We ran ωB97M-V/SMD//B3LYP-D4 with no outer waters on aqueous [Cu(H2PO4)3(H2O)2]⁻ (square pyramidal, doublet, ligand bound by 3 phosphoryl O, protonated at phosphoryl O ×6; ligand, in any protonation state: phosphate) and found that its intrinsic atomic orbital charge on Cu is 1.45 e, its mean intrinsic atomic orbital charge per H2PO4 ligand is -0.85 e, its mean intrinsic atomic orbital charge per water ligand is 0.05 e, its intrinsic atomic orbital charge on the most positive H is 0.437 e and its spin population on Cu is 0.78.